Simulation summary

When neutral V_Nb (site 2 of 2) in trigonal NbSiC₂ [P3m1, No. 156] (cell size N_atoms = 32) is calculated with SCAN, the density of states within about 0.4 eV of the Fermi level is 0.249 states/eV per atom.

When monoclinic ordered MgAl₀.₅In₀.₅ [P2/m, No. 10] is calculated with rev-vdW-DF2, the density of states within about 0.4 eV of the Fermi level is 0.387 states/eV per atom, the shear modulus (Hill average) is 18.66 GPa, the Young's modulus (Hill average) is 48.71 GPa, the Poisson's ratio (Hill average) is 0.305, the longitudinal speed of sound in a polycrystal is 4.335 km/s and the transverse speed of sound in a polycrystal is 2.297 km/s.

When a neutral Li interstitial in 1T-TiSe2 [P-3m1] (27-atom cell) is calculated with vdW-DF-cx, the density of states within about 0.4 eV of the Fermi level is 0.340 states/eV per atom.

We ran DFT (PBE) on Bi_Si (next to 5 Co, 2 Ru and 6 Si) in rhombohedral Co₃RuSi₄ [R3, No. 146] (dopant: Bi, 6.25%) and found that its density of states within about 0.4 eV of the Fermi level is 0.509 states/eV per atom, its spin polarisation near the Fermi level is -21.11 %, its net spin moment of the cell is 2.83 μB and its largest spin moment on one atom is 0.346 μB.

When ZrTi3Cr2N6 [P2/m] is calculated with LAK (remark: doubtful), the density of states within about 0.4 eV of the Fermi level is 0.384 states/eV per atom, the spin polarisation near the Fermi level is -7.64 % and the largest spin moment on one atom is 2.414 μB.

We ran SCAN on Fe2PtNi9 [Cmmm] and found that its density of states within about 0.4 eV of the Fermi level is 0.813 states/eV per atom, its spin polarisation near the Fermi level is -61.40 % and its largest spin moment on one atom is 3.126 μB.

We ran DFT (PBEsol) on neutral V_Sb (8-fold site) in tetragonal GaHf₂Sb₃ [P4̄m2, No. 115] (cell size N_atoms = 24) and found that its density of states within about 0.4 eV of the Fermi level is 0.440 states/eV per atom.

When trigonal Al₂Ga₄N₅P [P3m1, No. 156] is calculated with DFT (PBEsol), the density of states within about 0.4 eV of the Fermi level is 0.052 states/eV per atom.

We ran optB88-vdW on Pt substituting for Ag in MgAg [P4/mmm] (under +1.5% of biaxial strain in the (001) plane, 1 in 16) and found that its density of states within about 0.4 eV of the Fermi level is 0.303 states/eV per atom.

We ran DFT (PBE) on a neutral C interstitial in HfMo2 [Fd-3m] (24-atom cell) and found that its density of states within about 0.4 eV of the Fermi level is 0.608 states/eV per atom.

When tetragonal ordered PbSi₁.₅Ge₂.₅ [I4̄m2, No. 119] is calculated with DFT (r2SCAN), the density of states within about 0.4 eV of the Fermi level is 0.075 states/eV per atom.

When neutral V_Cu (site 3 of 3) in trigonal Cu₃CdO₄ [P3m1, No. 156] (cell size N_atoms = 32) is calculated with DFT (r2SCAN), the density of states within about 0.4 eV of the Fermi level is 0.536 states/eV per atom, the spin polarisation near the Fermi level is -68.92 %, the net spin moment of the cell is 12.64 μB and the largest spin moment on one atom is 0.713 μB.

When Zn_Pd in cubic Pd₃La₃As₄ [I4̄3d, No. 220] (dopant: Zn, 8.33%) is calculated with r2SCAN+SOC, the density of states within about 0.4 eV of the Fermi level is 0.683 states/eV per atom.

When Al_Si in orthorhombic MoHfSi [Pnma, No. 62] (dopant: Al, 25%) is calculated with DFT (PBE), the density of states within about 0.4 eV of the Fermi level is 0.361 states/eV per atom.

When cubic AgLi₃ [Pm3̄m, No. 221] is calculated with DFT (PBEsol) (remark: doubtful), the density of states within about 0.4 eV of the Fermi level is 0.390 states/eV per atom.

When neutral V_Fe in cubic Fe₂Ta [Fd3̄m, No. 227] (cell size N_atoms = 24) is calculated with DFT (PBEsol), the density of states within about 0.4 eV of the Fermi level is 1.216 states/eV per atom, the spin polarisation near the Fermi level is -6.09 % and the largest spin moment on one atom is 1.363 μB.